{"compound": "HfZr3C2N2", "space_group": "Cmmm", "method": "GGA-PBE", "density of states within about 0.4 eV of the Fermi level [states/eV per atom]": 0.254, "energy of mixing from HfZr3N4 and HfZr3C4 in the Cmmm structure [meV/atom]": -46.42}
{"compound": "Nb2PdS6", "system": "neutral S vacancy (site 2 of 3) in a sheet, 27-atom host supercell", "method": "GGA-PBEsol", "remark": "doubtful: the average over energy may be far from the value at the Fermi level itself, and can even change the other way", "density of states within about 0.4 eV of the Fermi level [states/eV per atom]": 0.236}
{"compound": "trigonal GeSiSn2", "space_group": "No. 156", "method": "DFT-LDA", "density of states within about 0.4 eV of the Fermi level [states/eV per atom]": 0.261}
{"compound": "monoclinic Al3Co2Cu2In3", "space_group": "No. 6", "method": "revPBE", "density of states within about 0.4 eV of the Fermi level [states/eV per atom]": 0.399}
{"compound": "tetragonal N5Ti4Zr", "space_group": "No. 87", "system": "neutral Ti vacancy, 30-atom host supercell", "method": "GGA-PBEsol", "density of states within about 0.4 eV of the Fermi level [states/eV per atom]": 0.332}
{"compound": "trigonal Te2Zr", "space_group": "No. 164", "system": "Br replacing Te, 25% Br doping, -0.75% biaxial strain in the (0001) plane", "method": "LDA+SOC", "density of states within about 0.4 eV of the Fermi level [states/eV per atom]": 0.504}
{"compound": "trigonal MoS3TeZr", "space_group": "No. 156", "system": "I replacing S (site 3 of 6), 5.56% I doping", "method": "DFT-LDA", "density of states within about 0.4 eV of the Fermi level [states/eV per atom]": 0.248}
{"compound": "BrC2ILa2", "system": "neutral Br-on-I antisite in a sheet, 24-atom host supercell", "method": "GGA-PBEsol", "density of states within about 0.4 eV of the Fermi level [states/eV per atom]": 0.273}